amorphous indium-zinc oxide (2:1 In:Zn), O atom (bonded to 2 In and 2 Zn; 2.93 Å from the defect) at interstitial H (charge +1; as a hydroxyl; nearest metals Zn at 2.3 Å, Zn at 2.4 Å, In at 2.7 Å, Zn at 2.9 Å and In at 2.9 Å) by HSE06 on r2SCAN geometries (remark: such values missed their lab check; a learned potential made the glass) => NQCC C_Q for ¹⁷O 3.03 MHz
amorphous indium-zinc oxide (5:1 In:Zn), O atom (bonded to 4 In; 3.68 Å from the defect) at interstitial H (charge -1; as a hydroxyl; nearest metals Zn at 2.4 Å, Zn at 2.4 Å, Zn at 2.5 Å, In at 2.5 Å and In at 3.1 Å) by LAK on r2SCAN geometries (remark: such values missed their lab check; a learned potential made the glass; metals trap two of the electrons, and in HSE06 such forms are almost never as stable as charge +1; includes a lasting rearrangement of the glass; the sign means little, as η is near 1) => NQCC C_Q for ¹⁷O -1.79 MHz
amorphous mixed oxide of indium, gallium and zinc in the atomic proportions 2:1:2, O atom (bonded to 3 In and 1 Zn; 3.44 Å from the defect) at interstitial H (charge -1; as a hydroxyl; nearest metals Zn at 2.5 Å, In at 2.7 Å, In at 2.8 Å, In at 3.0 Å and Zn at 3.1 Å) by r2SCAN (remark: such values missed their lab check; a learned potential made the glass; metals trap two of the electrons, and in HSE06 such forms are almost never as stable as charge +1; includes a lasting rearrangement of the glass) => NQCC C_Q for ¹⁷O -2.33 MHz, quadrupolar asymmetry parameter ηQ 0.76
amorphous indium-gallium oxide (1:1 In:Ga), O atom (bonded to 1 In and 2 Ga; 2.01 Å from the defect) at an O vacancy holding two H (charge 0; as two H on metals; the missing O was bonded to 3 Ga; nearest metals Ga at 1.6 Å, Ga at 2.1 Å, Ga at 2.4 Å, In at 3.3 Å and Ga at 3.4 Å) by HSE06 on r2SCAN geometries (remark: such values missed their lab check; a learned potential made the glass; includes a lasting rearrangement of the glass) => NQCC C_Q for ¹⁷O 5.92 MHz
amorphous Ga-Zn oxide (Ga:Zn = 2:1), O atom (bonded to 2 Ga and 1 Zn; 3.05 Å from the defect) at an O vacancy (charge 0; the missing O was bonded to 3 Ga; nearest metals Ga at 1.4 Å, Ga at 1.6 Å, Ga at 2.0 Å, Zn at 3.4 Å and Ga at 3.5 Å) by LAK on r2SCAN geometries (remark: such values missed their lab check; a learned potential made the glass) => NQCC C_Q for ¹⁷O 5.11 MHz
amorphous mixed oxide of indium, gallium and zinc in the atomic proportions 2:3:1, O atom (bonded to 3 In and 1 Ga at 1.95 to 2.32 Å), defect-free, quenched sample 4 by r2SCAN with semicore states (remark: such values missed their lab check; a learned potential made the glass; the sign means little, as η is near 1) => NQCC C_Q for ¹⁷O 3.35 MHz
amorphous indium-gallium oxide (2:1 In:Ga), O atom (bonded to 3 In and 1 Ga at 1.88 to 2.33 Å), defect-free, quenched sample 5 by LAK on r2SCAN geometries (remark: such values missed their lab check; a learned potential made the glass) => NQCC C_Q for ¹⁷O 2.09 MHz
amorphous gallium-zinc oxide (1:1 Ga:Zn), O atom (bonded to 2 Ga and 1 Zn; 3.26 Å from the defect) at an O vacancy holding two H (charge +2; as one H on metal and a hydroxyl; the missing O was bonded to 2 Ga and 1 Zn; nearest metals Ga at 1.8 Å, Zn at 2.2 Å, Ga at 2.9 Å, Zn at 3.1 Å and Ga at 3.2 Å) by LAK on r2SCAN geometries (remark: such values missed their lab check; a learned potential made the glass) => NQCC C_Q for ¹⁷O 4.60 MHz
amorphous indium-gallium oxide (3:1 In:Ga), O atom (bonded to 3 In and 1 Ga; 3.03 Å from the defect) at an O vacancy holding two H (charge 0; as two H on metals; the missing O was bonded to 2 In and 2 Ga; nearest metals Ga at 1.8 Å, In at 2.3 Å, Ga at 2.5 Å, In at 2.6 Å and Ga at 3.5 Å) by HSE06 on r2SCAN geometries (remark: such values missed their lab check; a learned potential made the glass) => NQCC C_Q for ¹⁷O 3.44 MHz
amorphous indium-zinc oxide (1:2 In:Zn), O atom (bonded to 3 In and 1 Zn; 3.21 Å from the defect) at an O vacancy with two H 4.1 and 4.2 Å away (charge 0; as two H on metals; the missing O was bonded to 4 In; the metals nearest to the vacant site are In at 2.3 Å, In at 2.6 Å, In at 2.6 Å, In at 2.8 Å and Zn at 3.0 Å) by LAK on r2SCAN geometries (remark: such values missed their lab check; a learned potential made the glass) => NQCC C_Q for ¹⁷O 2.44 MHz
amorphous mixed oxide of indium, gallium and zinc in the atomic proportions 2:1:3, O atom (bonded to 1 In, 1 Ga and 2 Zn; 2.97 Å from the defect) at an O vacancy holding one H (charge +1; as H on metal; the missing O was bonded to 2 In and 2 Zn; nearest metals Zn at 2.0 Å, In at 2.1 Å, In at 2.4 Å, Zn at 2.5 Å and Zn at 3.5 Å) by HSE06 on r2SCAN geometries (remark: such values missed their lab check; a learned potential made the glass; the sign means little, as η is near 1) => NQCC C_Q for ¹⁷O -2.79 MHz
amorphous In-Ga-Zn oxide (In:Ga:Zn = 1:4:1), O atom (bonded to 4 Ga; to 3 Ga without the defect; 3.81 Å from the defect) at an O vacancy holding one H (charge -1; as H on metal; the missing O was bonded to 1 In, 1 Ga and 2 Zn; nearest metals Zn at 1.9 Å, Zn at 2.0 Å, Ga at 2.2 Å, In at 2.2 Å and Ga at 3.4 Å) by HSE06 on r2SCAN geometries (remark: such values missed their lab check; a learned potential made the glass; metals trap two of the electrons, and in HSE06 such forms are almost never as stable as charge +1; includes a lasting rearrangement of the glass) => NQCC C_Q for ¹⁷O -4.85 MHz
amorphous In-Zn oxide (In:Zn = 1:1), O atom (bonded to 2 In and 2 Zn; 2.47 Å from the defect) at interstitial H (charge -1; as H on metal; nearest metals Zn at 1.6 Å, In at 2.0 Å, In at 2.7 Å, Zn at 2.7 Å and Zn at 2.8 Å) by LAK on r2SCAN geometries (remark: such values missed their lab check; a learned potential made the glass; usually not the lowest form at this charge; includes a lasting rearrangement of the glass) => NQCC C_Q for ¹⁷O -1.30 MHz
amorphous mixed oxide of indium, gallium and zinc in the atomic proportions 1:1:4, O atom (of a hydroxyl; neighbours Zn at 2.04 Å (which has 4 O), Ga at 2.07 Å (5 O), Zn at 2.31 Å (4 O); H at 0.988 Å; 0.99 Å from the defect) at interstitial H (charge -1; as a hydroxyl; nearest metals Zn at 2.4 Å, Ga at 2.6 Å, Zn at 2.6 Å, Ga at 2.7 Å and Zn at 2.8 Å) by r2SCAN (remark: such values missed their lab check; a learned potential made the glass; the structure isn't a minimum in HSE06; it may ionize in a larger cell; metals trap two of the electrons, and in HSE06 such forms are almost never as stable as charge +1; includes a lasting rearrangement of the glass) => NQCC C_Q for ¹⁷O 5.06 MHz, quadrupolar asymmetry parameter ηQ 0.73
amorphous In-Ga-Zn oxide (In:Ga:Zn = 1:2:1), O atom (bonded to 3 In and 1 Zn at 1.95 to 2.33 Å), defect-free, quenched sample 6 by r2SCAN with semicore states (remark: such values missed their lab check; a learned potential made the glass) => NQCC C_Q for ¹⁷O 3.02 MHz
amorphous indium-gallium oxide (1:2 In:Ga), O atom (bonded to 1 In and 2 Ga; 2.89 Å from the defect) at interstitial H (charge -1; as a hydroxyl; nearest metals Ga at 2.5 Å, In at 2.7 Å, Ga at 3.1 Å, In at 3.2 Å and Ga at 3.2 Å) by r2SCAN (remark: such values missed their lab check; a learned potential made the glass; the structure isn't a minimum in HSE06; metals trap two of the electrons, and in HSE06 such forms are almost never as stable as charge +1; includes a lasting rearrangement of the glass) => NQCC C_Q for ¹⁷O 5.33 MHz, quadrupolar asymmetry parameter ηQ 0.36
amorphous In-Ga-Zn oxide (In:Ga:Zn = 1:1:2), O atom (bonded to 1 In, 1 Ga and 2 Zn at 1.89 to 2.23 Å), defect-free, quenched sample 8 by LAK on r2SCAN geometries (remark: such values missed their lab check; a learned potential made the glass) => NQCC C_Q for ¹⁷O -1.67 MHz
amorphous Ga-Zn oxide (Ga:Zn = 5:1), O atom (bonded to 2 Ga and 1 Zn; 2.77 Å from the defect) at an O vacancy holding two H (charge 0; as two H on metals; the missing O was bonded to 3 Ga; nearest metals Ga at 1.9 Å, Ga at 2.1 Å, Ga at 2.6 Å, Ga at 3.0 Å and Ga at 3.4 Å) by r2SCAN (remark: such values missed their lab check; a learned potential made the glass; the sign means little, as η is near 1) => NQCC C_Q for ¹⁷O -5.32 MHz, quadrupolar asymmetry parameter ηQ 0.91
amorphous indium-zinc oxide (1:5 In:Zn), O atom (bonded to 4 Zn at 1.90 to 2.07 Å), defect-free, quenched sample 3 by r2SCAN with semicore states (remark: such values missed their lab check; a learned potential made the glass) => NQCC C_Q for ¹⁷O 1.46 MHz
amorphous mixed oxide of indium, gallium and zinc in the atomic proportions 10:1:1, O atom (bonded to 4 In; 3.76 Å from the defect) at interstitial H (charge +1; as a hydroxyl; nearest metals In at 2.7 Å, In at 2.7 Å, In at 2.9 Å, Zn at 3.1 Å and In at 3.1 Å) by HSE06 on r2SCAN geometries (remark: such values missed their lab check; a learned potential made the glass) => NQCC C_Q for ¹⁷O 2.00 MHz
amorphous mixed oxide of indium, gallium and zinc in the atomic proportions 3:1:1, O atom (bonded to 3 In and 1 Ga; 2.57 Å from the defect) at interstitial H (charge -1; as H on metal; nearest metals In at 1.8 Å, In at 2.3 Å, In at 2.7 Å, In at 3.0 Å and Ga at 3.2 Å) by LAK on r2SCAN geometries (remark: such values missed their lab check; a learned potential made the glass; usually not the lowest form at this charge) => NQCC C_Q for ¹⁷O -3.21 MHz
amorphous mixed oxide of indium, gallium and zinc in the atomic proportions 3:2:1, O atom (bonded to 3 In and 1 Ga; 2.94 Å from the defect) at interstitial H (charge -1; as H on metal; nearest metals In at 1.8 Å, Ga at 2.5 Å, Zn at 2.7 Å, In at 3.0 Å and Ga at 3.1 Å) by r2SCAN (remark: such values missed their lab check; a learned potential made the glass; usually not the lowest form at this charge) => NQCC C_Q for ¹⁷O 1.05 MHz, quadrupolar asymmetry parameter ηQ 0.15
amorphous gallium-zinc oxide (1:2 Ga:Zn), O atom (bonded to 1 Ga and 2 Zn at 1.81 to 1.91 Å), defect-free, quenched sample 5 by LAK on r2SCAN geometries (remark: such values missed their lab check; a learned potential made the glass) => NQCC C_Q for ¹⁷O 4.15 MHz
amorphous In-Ga-Zn oxide (In:Ga:Zn = 1:3:2), O atom (bonded to 1 In, 1 Ga and 2 Zn; 3.05 Å from the defect) at an O vacancy (charge +2; the missing O was bonded to 1 In, 1 Ga and 2 Zn; nearest metals Ga at 2.0 Å, Zn at 2.1 Å, Zn at 2.5 Å, In at 2.7 Å and Ga at 3.5 Å) by HSE06 on r2SCAN geometries (remark: such values missed their lab check; a learned potential made the glass; includes a lasting rearrangement of the glass; the sign means little, as η is near 1) => NQCC C_Q for ¹⁷O 2.69 MHz
amorphous mixed oxide of indium, gallium and zinc in the atomic proportions 5:1:3, O atom (bonded to 4 In; 3.57 Å from the defect) at an O vacancy (charge 0; the missing O was bonded to 4 In; nearest metals In at 1.8 Å, In at 1.9 Å, In at 1.9 Å, In at 3.6 Å and In at 3.7 Å) by r2SCAN (remark: such values missed their lab check; a learned potential made the glass; the sign means little, as η is near 1) => NQCC C_Q for ¹⁷O 3.52 MHz, quadrupolar asymmetry parameter ηQ 0.98
InGaZnO₄ (amorphous, quench rate = 3 K/ps), O atom (bonded to 1 In, 1 Ga and 1 Zn; 2.98 Å from the defect) at an O vacancy with one H 3.6 Å away (charge -1; as H on metal; the missing O was bonded to 2 In and 1 Zn; the metals nearest to the vacant site are Zn at 1.4 Å, Ga at 1.5 Å, In at 2.4 Å, Zn at 2.9 Å and Zn at 3.5 Å) by HSE06 on r2SCAN geometries (remark: such values missed their lab check; a learned potential made the glass; metals trap two of the electrons, and in HSE06 such forms are almost never as stable as charge +1) => NQCC C_Q for ¹⁷O 4.29 MHz
amorphous indium-gallium oxide (1:5 In:Ga), O atom (bonded to 1 In and 2 Ga; 3.35 Å from the defect) at an O vacancy holding one H (charge -1; as H on metal; the missing O was bonded to 3 Ga; nearest metals Ga at 1.7 Å, Ga at 1.8 Å, Ga at 2.2 Å, In at 3.2 Å and Ga at 3.4 Å) by r2SCAN (remark: such values missed their lab check; a learned potential made the glass; metals trap two of the electrons, and in HSE06 such forms are almost never as stable as charge +1) => NQCC C_Q for ¹⁷O 6.03 MHz, quadrupolar asymmetry parameter ηQ 0.10
amorphous Ga₂O₃ (a-Ga₂O₃), O atom (bonded to 3 Ga at 1.84 to 1.97 Å) (the lower in coupling of 2 such), defect-free, quenched sample 7 by r2SCAN with semicore states (remark: such values missed their lab check; a learned potential made the glass) => NQCC C_Q for ¹⁷O 5.53 MHz
amorphous indium-zinc oxide (1:3 In:Zn), O atom (bonded to 2 In and 2 Zn; 2.99 Å from the defect) at an O vacancy (charge +2; the missing O was bonded to 1 In and 3 Zn; nearest metals Zn at 2.2 Å, Zn at 2.4 Å, Zn at 2.4 Å, In at 2.6 Å and Zn at 3.1 Å) by LAK on r2SCAN geometries (remark: such values missed their lab check; a learned potential made the glass) => NQCC C_Q for ¹⁷O -2.66 MHz
amorphous In2O3, O atom (bonded to 4 In at 2.15 to 2.28 Å), defect-free, quenched sample 6 by LAK on r2SCAN geometries (remark: such values missed their lab check; a learned potential made the glass) => NQCC C_Q for ¹⁷O 2.09 MHz